Computed values

transition-state theory on rev-vdW-DF2//r²SCAN+rVV10 predicts that the reaction Ru(EtCp)(dmpd) → Ru(dmpd)* + EtCp* (Ru(EtCp)(dmpd) = (2,4-dimethylpentadienyl)(ethylcyclopentadienyl)ruthenium) at a full inhibitor layer of pyridine (bound by pyridine → C5H4N* + ½ H2; 4.5 per nm²) on clean (100) surface of TiN (A = 1.78 nm², P = 10 Pa) (remark: not checked against measurements; from a constrained structure, not a true saddle; the final products' energy is unknown; with estimated vibrations) has a log10 of the net rate per site in s⁻¹, ignoring competing reactions (150 °C) of -89.1, a log10 of the net rate per site in s⁻¹, ignoring competing reactions (250 °C) of -72.3 and a log10 of the net rate per site in s⁻¹, ignoring competing reactions (350 °C) of -60.9.

r²SCAN+rVV10 gives a 3-atom Ir cluster on Si(111), with one CH3 on each top Si atom (lowest form found, unreacted with the surface) (remark: this method missed its lab check; may include a change of the surface itself; an atom lies within the surface; includes the cost of raising sunken adatoms to the surface; rests on an intact structure that is metastable against reacting with the surface) a binding energy per atom against isolated adatoms (positive if bound) of -0.51 eV and an energy to detach one atom as an isolated adatom of 0.92 eV.

DFT (LDA) gives wurtzite AlN with Ca on 25% of the cation sites and Zr on 25% of the cation sites (stress-free, one quasi-random Al24Ca12Zr12N48 cell) (remark: the same calculation in r2SCAN+rVV10 missed its lab check) an optical permittivity perpendicular to c of 5.96 and an optical permittivity along c of 6.20.

r²SCAN+rVV10 predicts that a freestanding (101)-oriented rutile TiO2 (P42/mnm) film 2 cation layers thick (uncovered surfaces) (remark: not checked against measurements; the k-mesh can miss a band edge) has an ionisation energy (mean of both faces) of 7.24 eV, an electron affinity (mean of both faces) of 4.38 eV and a computed band gap (counting any surface states) of 2.86 eV.

r²SCAN+rVV10 predicts that a wurtzite GaN(0001) thin film sandwiched between MoSi2(110) electrodes under short-circuit conditions (8 cation planes thick, tetragonal MoSi2 strained to fit the film, single domain, planes counted from the interface that the polarization points away from) (remark: not checked against measurements; the electrode is strained by up to 5.8%; an electrode reconstructed; an interface reacted) has a mean cation Bader charge in cation plane 1 of 1.60 e, a mean cation Bader charge in cation plane 2 of 1.62 e, a mean cation Bader charge in cation plane 3 of 1.62 e, a mean cation Bader charge in cation plane 4 of 1.62 e, a mean cation Bader charge in cation plane 5 of 1.62 e and a mean cation Bader charge in cation plane 6 of 1.62 e.

ωB97M-V//ωB97X-D3(BJ) predicts that the gas-phase dissociative electron attachment e⁻ + Bi(NMe2) → Bi⁻ + NMe2 (remark: not checked against measurements; a ground state's spin is unsure) has a thermochemical threshold energy at 0 K of 0.42 eV.

r²SCAN-D4/SMD//B3LYP-D4 predicts that the aqueous cleavage of the Zn-O bond of Zn(OH)(H2O)2-OSn(OH)3 (a cluster model of an oxide of In, Ga, Zn or Sn, such as IGZO or ITO) by OH⁻ (3 further explicit waters, etchant at 1 mol/L, hydrolysis) (remark: this method missed its lab check; the change with temperature is unreliable; the metal has fewer neighbors than in many solids, so may react far more easily than its film; the metal may hold too few waters; ωB97M-V's barriers on metals are below measured ones; forms with a further bridge, which can be much lower, were left out) has a log10 of the Eyring rate per bond in s⁻¹ (80 °C, 1 mol/L of etchant) of 4.1.

DFT-r2SCAN predicts that the (H_i–H_i) defect complex in low quartz (SiO2) (q = 0, point group C2) has a bond length H-H (at the defect) of 0.732 Å and a net spin moment of 0 μB.

ωB97X-D3(BJ) predicts that gaseous Ru(CO)3(NMe3)⁻ (doublet, anion of: tricarbonyl(trimethylamine)ruthenium) has a Hirshfeld charge on the Ru atom of 0.06 e, a least positive Hirshfeld charge on one carbonyl ligand of -0.38 e, a most positive Hirshfeld charge on one carbonyl ligand of -0.35 e, a Hirshfeld charge on the trimethylamine ligand of 0.04 e, a Hirshfeld spin population on the Ru atom of 0.44 and a lowest Hirshfeld spin population on one carbonyl ligand of 0.11.

DFT-r2SCAN predicts that Na migration by the interstitial mechanism in CaF2 (Fm-3m) (path: the lowest for long-range travel, charge +1) (remark: not checked against measurements) has a migration barrier of 2.55 eV, a migration volume (positive if pressure raises the barrier) of 9.6 Å³, a slope of the migration barrier with tensile biaxial strain in the (001) plane (minimum over orientations) of -82 meV/%, a slope of the migration barrier with tensile biaxial strain in the (001) plane (maximum over orientations) of -75 meV/%, a slope of the migration barrier with tensile strain under uniaxial stress along [110] (minimum over orientations) of -54 meV/% and a slope of the migration barrier with tensile strain under uniaxial stress along [110] (maximum over orientations) of 14 meV/%.

RPBE + defect scattering theory gives off-center O on Al's site in Al3Zr (I4/mmm, tetragonal) (4c sublattice of Al, Strukturbericht D0_23) (remark: not checked against measurements) a residual resistivity in the dilute limit (averaged over directions) of 46.0 μΩ cm per at.%.

ωB97M-V/SMD//B3LYP-D4 predicts that the aqueous oxidation of the Ge-Si bond of Ge(SiH3)(OH)2-SiH3 (a cluster model of SiGe) by H2O2 (3 further explicit waters, etchant at 1 mol/L, multistep oxidation) (remark: this method missed its lab check; ωB97M-V's barriers for Ge and SiGe are far above those from measured etch rates) has a gas-phase electronic part of the Gibbs energy barrier at 25 °C of -45.7 kJ/mol, a continuum solvation part of the Gibbs energy barrier at 25 °C of 68.5 kJ/mol, a zero-point part of the Gibbs energy barrier at 25 °C of 2.1 kJ/mol, a thermal enthalpy part of the Gibbs energy barrier at 25 °C of -5.6 kJ/mol and an entropic (-TΔS) part of the Gibbs energy barrier at 25 °C of 65.5 kJ/mol.

scalar-relativistic ωB97M-V gives an isolated neutral S–V atom pair (zero of energy at infinitely separated atoms, lowest electronic state obtained) (remark: not checked against measurements) an interaction energy (0.5 Å apart) of 792.7 eV, an interaction energy (0.6 Å apart) of 471.7 eV, an interaction energy (0.7 Å apart) of 295.6 eV, an interaction energy (0.8 Å apart) of 180.0 eV, an interaction energy (0.9 Å apart) of 107.9 eV and an interaction energy (1 Å apart) of 66.01 eV.

PBEsol ΔSCF on HSE06 geometries gives an O atom (bonded to 3 Hf at 1.98 to 2.15 Å; 6.2 Å into the amorphous HfO2 from the interface) in a stack of HfO2 on (001) germanium (remark: atoms' shifts narrowly missed their lab check; one small model of the interface) a core-level O 1s binding-energy shift (relative to the mean line inside the amorphous HfO2) of -0.03 eV, an initial-state part of the O 1s shift (relative to the mean line inside the amorphous HfO2) of -0.13 eV and a final-state (screening) part of the O 1s shift (relative to the mean line inside the amorphous HfO2) of 0.10 eV.

harmonic transition-state theory on rev-vdW-DF2 gives the elementary reaction Ta(NH)I* + H* → Ta(NH)* + HI* on ε-TaN(10-11) with N termination (remark: this method missed its lab check on barriers; only an estimate, as no saddle converged) a log10 of the forward rate constant in s⁻¹ (200 °C, per site at unit coverages) of -13.1, a log10 of the forward rate constant in s⁻¹ (300 °C, per site at unit coverages) of -8.3 and a log10 of the forward rate constant in s⁻¹ (400 °C, per site at unit coverages) of -4.9.

DFT-r2SCAN gives an O atom (bonded to 1 In, 2 Ga and 1 Zn; 3.75 Å from the defect) at interstitial H (charge -1; as a hydroxyl; nearest metals Ga at 2.2 Å, In at 2.6 Å, In at 2.6 Å, Zn at 2.9 Å and In at 3.4 Å) in amorphous phase of InGaZnO4 (270 K/ps quench) (remark: not checked against measurements; a learned potential made the glass; it may ionize in a larger cell; metals trap two of the electrons, and in HSE06 such forms are almost never as stable as charge +1; without the cell's charged background, about 0.2 eV higher per unit of positive charge; with the core hole its sign may differ) an initial-state O 1s binding-energy shift (relative to its element's mean in the defect-free film) of 0.66 eV and an initial-state O 1s binding-energy shift (relative to the same atom without the defect) of -0.06 eV.

r²SCAN-D4/SMD//B3LYP-D4 with 12 explicit outer waters gives the aqueous equilibrium [La(OH)2(H2O)6]⁺ ⇌ [La(OH)3(H2O)5] + H⁺ (remark: the same calculation in ωB97M-V/SMD missed its lab check; the method's mean absolute error on like measurements is 2.6 log units) a pKa at 25 °C of 10.3.

DFT-r2SCAN predicts that NiAl (Pm-3m, cubic) (uniaxial strain ⊥ (100), zero transverse strain) (remark: run without spin, though a magnetic state lies lower at the highest stress; past the first instability in r2SCAN) has a stiffness of the softest long-wavelength acoustic wave (at 21% tensile strain) of 22.1 GPa, a stiffness of the softest long-wavelength acoustic wave (at 24% tensile strain) of 19.3 GPa, a stiffness of the softest long-wavelength acoustic wave (at 27% tensile strain) of 19.4 GPa, a stiffness of the softest long-wavelength acoustic wave (at 30% tensile strain) of 18.7 GPa and a stiffness of the softest long-wavelength acoustic wave (at 48% tensile strain) of -1.8 GPa.

DFT-r2SCAN predicts that rock-salt Ga0.75Sc0.25N doped with 12.5 at.% Y (cation basis) (no applied stress, one SQS realization with cell contents Ga30Sc12Y6N48) (remark: the same calculation in r2SCAN+rVV10 missed its lab check) has an energy relative to the wurtzite phase of 398.1 meV per formula unit.

HSE06 (relaxed in HSE06) gives an O vacancy occupied by a single H atom in a-Ga2O3 (averaged over sites) (remark: a learned potential made the glass; not checked against measurements; leaves out levels buried in the valence band, so may be too shallow) a filled Kohn-Sham defect level relative to the conduction band minimum (charge -1) of -2.01 eV.

detailed balance with unit sticking on r²SCAN+rVV10//rev-vdW-DF2 gives CH3CHCH2/RhAl(110) with mixed Al/Rh termination (remark: the same calculation in rev-vdW-DF2 missed its lab check on binding energies) a log10 of the desorption rate constant in s⁻¹ (200 °C) of 5.1, a log10 of the desorption rate constant in s⁻¹ (300 °C) of 7.2 and a log10 of the desorption rate constant in s⁻¹ (400 °C) of 8.6.

LAK with a full core hole on r²SCAN geometries gives an O atom (neighbours In at 2.09 Å (which has 6 O), In at 2.11 Å (6 O), In at 2.24 Å (5 O), In at 2.26 Å (6 O); 3.19 Å from the defect) at an O vacancy (charge +2; the missing O was bonded to 1 In and 2 Ga; nearest metals Ga at 1.9 Å, In at 2.5 Å, Ga at 2.7 Å, In at 3.4 Å and Ga at 3.5 Å) in In-Ga-O in the amorphous phase (In:Ga at. ratio 1:1) (remark: such values missed their lab check; a learned potential made the glass; includes a lasting rearrangement of the glass) a shift of the onset of the O K-edge absorption (relative to the same atom without the defect) of 0.12 eV and a shift of the centroid of the O K-edge absorption (relative to the same atom without the defect) of 0.31 eV.

ωB97X-D3(BJ) predicts that gaseous Al(EtCp)Me (name: (ethylcyclopentadienyl)(methyl)aluminium) has a Hirshfeld charge on the Al atom of 0.27 e, a Hirshfeld charge on the ethylcyclopentadienyl ligand of -0.07 e, a Hirshfeld charge on the methyl ligand of -0.20 e, a Hirshfeld spin population on the Al atom of 0.68, a Hirshfeld spin population on the ethylcyclopentadienyl ligand of 0.15 and a Hirshfeld spin population on the methyl ligand of 0.17.

optB88-vdW//rev-vdW-DF2 gives the reaction acac* + HI* → Hacac* + I* on Ni(111) (Hacac: acetylacetone (enol), acac: acetylacetonate) (remark: not checked against measurements) a reaction energy (each species adsorbed separately) of -1.51 eV.